First-principles data

Formula & Space group & Method & Elastic constant C44 [GPa] & Highest Gamma-point phonon wavenumber of the calculated cell [cm⁻¹] & ν_H & Speed of sound (longitudinal, polycrystalline) [km/s] & Polycrystalline shear wave velocity [km/s] & Debye temperature from elastic constants [K] \\
\hline
LiBiHfTiO6 & R3 & SevenNet-l3i5 (machine-learned potential) & 35.53 & 748.8 & 0.309 & 4.784 & 2.514 & 360.4 \\